Simulation summary

Si DB with Si_2O backbonding near the interface of HfO₂/SiO₂/Si(001), 0.6 Å into the Si from interface 1, the upper (001) face of Si against SiO2, total charge +1, reaction: Si-H + H in a bond of the channel → bare Si + H2 by HISS (remark: one path at one site in one model; the reactants have a lower arrangement; the same calculation in HSE06 missed its lab check) => ΔEIS relative to a lone neutral dangling bond, H₂ gas and a hole at Ev of Si -0.74 eV